Simulation summary

* Ba$_2$Ti$_2$SnO$_8$ [C2/m]: LC-ωPBE calculated band gap E$_g$ 9.91 eV